Simulation summary

Task: estimate the DFT-PBEsol result for ordered CdBeSe0.5Te1.5 (space group #156) (remark: without LO-TO splitting).
Answer: highest Γ-point phonon frequency 482 1/cm

Q: What does DFT (LDA) give for Sc2Se3 (space group #12) (remark: without LO-TO splitting)?
A: The highest Γ-point phonon frequency is 309 1/cm.

Task: estimate the DFT-PBEsol result for AuCa2In (space group #123) (remark: without LO-TO splitting).
Answer: highest Γ-point phonon frequency 197 1/cm

Q: What does HISS+SOC give for AgAlGa4Se8 (space group #111) (remark: without LO-TO splitting)?
A: The highest Γ-point phonon frequency is 377 1/cm.